Formula & Space group & System & Functional & Remark & Result \\
\hline
coincidence interface of Rh(111) with Ti(0001) & - & domain matching at 16:13 surface unit cells, 13.9° twist, Ti carrying strains of 1.6% and 1.6% & r2SCAN+rVV10 & the same calculation in r2SCAN missed its lab check; an idealized interface & adhesion energy 6.04 J/m^2 \\
reaction Fe(CO)3(g) + e⁻ → Fe(CO)2⁺(g) + CO(g) + 2e⁻ & - & - & ωB97M-V//ωB97X-D3(BJ) & not checked against measurements; unsure, as CCSD(T) disagrees & thermodynamic threshold energy at 0 K 7.41 eV \\
elementary step Si2H6_ad → 2 SiH3_ad on Ru(0001) with an O precoverage of 5.9 × 10¹⁴ atoms/cm² & - & slab cell with a surface area of 1.02 nm² & harmonic transition-state theory on optB88-vdW//rev-vdW-DF2 & the same calculation in rev-vdW-DF2 missed its lab check on clean surfaces' barriers; an adsorbate has partly split; it may split as it lands & 200 °C forward rate constant, log10(k/s⁻¹) 7.3; 300 °C forward rate constant, log10(k/s⁻¹) 8.3; 400 °C forward rate constant, log10(k/s⁻¹) 9.0 \\
oxygen vacancy (V_O) in amorphous gallium zinc oxide with Ga:Zn = 1:2 & - & number of atoms: 156, sample index: 2, Fermi level: CBM, reference: ½O2 & DFT (r2SCAN) & a learned potential made the glass; not checked against measurements; corrected for the glass's own relaxation & formation energy at the most stable site in charge state 0 3.17 eV \\
palladium monosilicide (PdSi) & Pnma, no. 62 & 0.2 at% Si above stoichiometry & r2SCAN + transition-state theory with r2SCAN vibrations & this method missed its lab check on diffusion in compounds; a lower path may exist & E_a of the formula-unit net-transport diffusivity (not tracer) at 300 °C, ∥ a 2.39 eV; common logarithm of the a-axis net-transport diffusivity (not the tracer value) of whole formula units in cm²/s at 100 °C -34.1; common logarithm of the a-axis net-transport diffusivity (not the tracer value) of whole formula units in cm²/s at 300 °C -22.5; common logarithm of the a-axis net-transport diffusivity (not the tracer value) of whole formula units in cm²/s at 400 °C -19.4; D_0,a(formula unit), net transport, not tracer 0.03 cm²/s; activation volume of the non-tracer, net-transport diffusivity of entire formula units in the [100] direction 0.93 atomic volumes \\
gas-phase ion-pair dissociation e⁻ + RhF(CO)3 → Rh(CO)3⁺ + F⁻ + e⁻ & - & - & B2GP-PLYP-D3(BJ)//ωB97X-D3(BJ) & not checked against measurements & thermodynamic threshold energy at 0 K 8.45 eV \\
Ge & Fd-3m & in biaxial tension in (111), equal strains in the plane, free along its normal & DFT (r2SCAN) & - & change in volume when biaxially strained by 12% 20.9 %; change in volume when biaxially strained by 14% 24.4 %; change in volume when biaxially strained by 16% 28.1 %; change in volume when biaxially strained by 18% 31.7 %; change in volume when biaxially strained by 20% 35.5 %; change in volume when biaxially strained by 22% 38.8 % \\
unsupported 6-cation-layer HfO2 (-111) slab cleaved from the monoclinic P21/c phase & - & 2×1 surface cell, no adsorbates & one-shot HSE06 on r2SCAN+rVV10 orbitals and geometries & not checked against measurements & E_surf (mean of both faces) 1.13 J/m^2; excess energy over the monoclinic bulk crystal (space group P21/c) 255.7 meV per cation \\
aqueous cleavage of the Al-O bond of Al(OH)2(H2O)-OSi(OH)3 (a cluster model of a silicate of Al) by acetic acid & - & 3 additional explicit waters, etchant concentration 1 mol/L, via initial coordination of the entering group to the metal & PBE0-D3(BJ)/SMD//B3LYP-D4 & this method missed its lab check; the change with temperature is unreliable; the metal has fewer neighbors than in many solids, so may react far more easily than its film; the metal may hold too few waters; ωB97M-V's barriers on metals are below measured ones; forms with a further bridge, which can be much lower, were left out & common logarithm of the transition-state theory (TST) rate per bond per second in 1 molar etchant at 80 °C 7.3 \\
gaseous GaOCl & - & name: chlorooxogallium & ωB97M-V without VV10//ωB97X-D3(BJ) & not checked against measurements & mean static electronic polarizability ⟨α⟩ 6.64 Å^3 \\
amorphous Ga-Zn oxide (Ga:Zn = 2:1) & - & Ga atom (bonded to 4 O at 1.80 to 1.89 Å) (the lower in coupling of 2 such), defect-free, quenched sample 2 & LAK on r2SCAN geometries & such values missed their lab check; a learned potential made the glass & ⁷¹Ga C_Q -23.4 MHz \\
the gas-phase reaction Si(CH3)3(N(CH3)2) + Si(OH)(OSiH3)3 → Si(OH)(CH3)3 + Si(OSiH3)3(N(CH3)2) & - & second reactant: a molecular model of a lone silanol; surface modeled: silica & r2SCAN-D4//ωB97X-D3(BJ) & not checked against measurements & ΔH of reaction at 298 K -7.1 kJ mol⁻¹ \\
wurtzite gallium nitride & - & N(i)–Al(Ga) pair, charge 0, spin 1/2, about C1 symmetry, nucleus: N with 1 N at 1.36 Å, 2 Ga at 1.89 to 1.95 Å and 1 Al at 2.15 Å, part of the defect, 1.36 Å from the atom with the most spin & PBEsol on HSE06 geometries & - & a_iso(¹⁴N) 4.75 MHz; dipolar hyperfine coupling T of ¹⁴N (A∥ = A_iso + 2T) 14.1 MHz; ¹⁴N NQCC -4.09 MHz; ∫(ρ↑ − ρ↓) dV over the atom's Voronoi cell 0.260 electrons \\
amorphous InGaZnO4 (a-InGaZnO4) & - & Ga atom (bonded to 4 O at 1.83 to 1.94 Å), undefected host, quenched structure no. 5 & r2SCAN with semicore states & such values missed their lab check; a learned potential made the glass & ⁷¹Ga C_Q 20.7 MHz \\
the reaction HCOOH* → COOH* + H* on Mo(110) precovered with 5.3 Br per nm² & - & 1.12 nm² cell & harmonic transition-state theory on RPBE//rev-vdW-DF2 & the layer rearranges into a higher form than its reference, and a lower one may exist; the barrier may be too high, as the path starts above the reactants' lowest state; the reactant is unbound in this method, so this means little & 200 °C forward rate constant, log10(k/s⁻¹) 11.8; 300 °C forward rate constant, log10(k/s⁻¹) 12.2; 400 °C forward rate constant, log10(k/s⁻¹) 12.4 \\
the aqueous equilibrium [Zr(OH)4(H2O)2] + Br⁻ + H⁺ ⇌ [ZrBr(OH)3(H2O)2] + H2O & - & - & DLPNO-CCSD(T)/CBS//B3LYP-D4 plus ωB97M-V/SMD solvation with no outer waters and a literature proton hydration energy & not checked against measurements, and ωB97M-V/SMD's mean absolute error on binding constants is 8.1 log units & log K_eq at 25 °C 9.0 \\
amorphous SiO2 on amorphous InGaZnO4 & - & O atom (bonded to 2 Si at 1.67 to 1.68 Å and 1 In at 2.34 Å; 5.4 Å from the defect's centre; 2.9 Å into the amorphous SiO2 from the interface) at an O vacancy (charge +2; 1.3 Å into the amorphous InGaZnO4 from the interface) in a stack & r2SCAN ΔSCF on HSE06 geometries & atoms' shifts narrowly missed their lab check; one small model of the interface; includes a wider rearrangement of the stack; atoms move off their sites; not converged with the cell's size & defect-induced shift in the O 1s binding energy of the same atom 1.64 eV \\
wurtzite Zn0.67Mg0.33O with uncompensated vacancies on 2.08% of the O sites & - & stress-free, one quasi-random Zn32Mg16O47 cell & DFT (r2SCAN) & not checked against measurements & lattice parameter a 3.237 Å; unit-cell parameter c 5.157 Å \\
zero-bias junction of FE ZrO2(001) (Pca2_1) with Ti-terminated TiN(111) on both sides & - & 4 cation planes thick, rock-salt TiN strained to fit the film, abrupt single-domain model, polarization counted from cubic fluorite, polarity named as it started, at the interface that the polarization points away from & r2SCAN+rVV10 & not checked against measurements; the film distorted out of its phase; the film reconstructed here & areal number density of film O to electrode Ti contacts 22.5 per nm²; shortest distance from a film oxygen atom to an electrode titanium atom 2.06 Å; avg. contact length, film O to electrode Ti 2.16 Å; areal number density of film Zr to electrode Ti contacts 26.3 per nm²; shortest distance from a film zirconium atom to an electrode titanium atom 2.87 Å; avg. contact length, film Zr to electrode Ti 3.41 Å \\
hydroxylated wurtzite ZnO(0001), with 5.6 bridging OH per nm² & - & surface O atom (bonded to H and Zn, and to Ga of the adsorbate; 0.5 Å above the adsorbate-free surface's top heavy atom) beside the adsorbed product of the step O-GaEt2* + H2O → O-GaEt(OH)* + C2H6 (earlier: GaEt3 binds at O-H and loses Et as C2H6), coverage 0.92 per nm² & HSE06 ΔSCF on r2SCAN+rVV10 geometries & its lab check passed, but had no case like this; the slab has an unscreened polarization field; the slab's own field lowers the top's lines by roughly 0.2 eV against the substrate's; the product may have lower forms & O 1s binding energy (referenced to the vacuum level of the adsorbate-free surface, calibrated to one measured line) 534.79 eV; binding energy offset of the oxygen 1s photoemission peak from the substrate's own peak 1.67 eV \\
beta-Si3N4 & P63/m & Au on Si's site, charge -1 & DFT (r2SCAN) & such values missed their lab check; the ground state's spin is unsure & N 1s binding energy shift relative to defect-free bulk in the initial-state approximation (single atom 3.4 Å from the defect centre) -0.59 eV; Si 2p binding energy shift relative to defect-free bulk in the initial-state approximation (single atom 3.4 Å from the defect centre) -0.67 eV \\
an isolated pair of neutral Cr and Tc atoms & - & lowest electronic state found, positive if the Tc end is positive & scalar-relativistic r2SCAN & - & dipole moment at a separation of 0.6 Å -0.50 D; dipole moment at a separation of 0.7 Å -1.35 D; dipole moment at a separation of 0.8 Å -1.04 D; dipole moment at a separation of 0.9 Å -1.07 D; dipole moment at a separation of 1 Å -1.03 D; dipole moment at a separation of 1.1 Å -0.79 D \\
the gas-phase dissociative ionization e⁻ + SiMe2(NiPr2) → SiMe(NiPr2)⁺ + CH3 + 2 e⁻ & - & - & B2GP-PLYP-D3(BJ)//ωB97X-D3(BJ) & not checked against measurements & thermodynamic threshold energy at 0 K 9.11 eV \\
gas-phase reaction SiH3(vinyl) → SiH3 + vinyl & - & - & PBE0-D3(BJ) & not checked against measurements & reaction enthalpy for bond cleavage at 298 K 386.9 kJ mol⁻¹; reaction entropy at 298 K and 1 bar 165 J/(mol K) \\